According to LAK on r2SCAN geometries, an O atom (bonded to 2 In and 1 Ga; 2.78 Å from the defect) at an O vacancy holding one H (charge -1; as H on metal; the missing O was bonded to 3 In; nearest metals In at 1.7 Å, In at 2.1 Å, In at 2.3 Å, Ga at 3.0 Å and Zn at 3.1 Å) in amorphous indium gallium zinc oxide with an atomic ratio of In:Ga:Zn = 4:2:3 (remark: such values missed their lab check; a learned potential made the glass; it may ionize in a larger cell; metals trap two of the electrons, and in HSE06 such forms are almost never as stable as charge +1) has a ¹⁷O quadrupole coupling C_Q (eQV_zz/h) of 4.45 MHz.
At the r2SCAN level, an O atom (bonded to 1 In, 1 Ga and 1 Zn at 1.83 to 2.14 Å) in low-density amorphous InGaZnO<sub>4</sub> (4.75 g/cm³) (defect-free, melt-quenched sample 4) (remark: such values missed their lab check; a learned potential made the glass) shows a ¹⁷O quadrupole coupling C_Q (eQV_zz/h) of 5.04 MHz and an asymmetry parameter η of the electric field gradient tensor of 0.41.
According to HSE06 on r2SCAN geometries, an O atom (bonded to 2 In and 1 Ga; 2.55 Å from the defect) at an O vacancy holding one H (charge -1; as H on metal; the missing O was bonded to 2 In and 1 Ga; nearest metals Ga at 1.5 Å, In at 1.7 Å, In at 2.3 Å, Ga at 3.8 Å and In at 3.9 Å) in amorphous indium gallium zinc oxide with an atomic ratio of In:Ga:Zn = 2:1:1 (remark: such values missed their lab check; a learned potential made the glass; metals trap two of the electrons, and in HSE06 such forms are almost never as stable as charge +1) has a ¹⁷O quadrupole coupling C_Q (eQV_zz/h) of 5.95 MHz.
At the r2SCAN level, an O atom (bonded to 4 In; 3.11 Å from the defect) at an O vacancy (charge +2; the missing O was bonded to 3 In and 1 Zn; nearest metals In at 2.4 Å, In at 2.5 Å, In at 2.6 Å, Zn at 2.8 Å and In at 3.5 Å) in amorphous indium gallium zinc oxide with an atomic ratio of In:Ga:Zn = 3:1:2 (remark: such values missed their lab check; a learned potential made the glass) shows a ¹⁷O quadrupole coupling C_Q (eQV_zz/h) of 2.60 MHz and an asymmetry parameter η of the electric field gradient tensor of 0.49.